Computed values

According to r2SCAN+rVV10, neutral Ta_W in TaWS4 (P-6m2) (pure-element reservoirs, 24-atom supercell) (remark: doubtful: it includes the strain energy of another functional's geometry) has a formation energy E_f of -0.87 eV.
According to GGA-PBE, TiNbSi2 (100) (Immm) (3.6 Å thin film) has a vacuum work function of 3.61 eV.
According to GFN1-xTB (tight binding), W_Mo in MoNbSe4 (P-6m2) (1 in every 4 substituted) has a DOS within ~0.4 eV of E_F of 0.534 states/eV per atom.
At the GGA-PBE level, CuSn4AuBi4 (100) (C2) (6.6 Å thin film) shows a vacuum work function of 3.82 eV.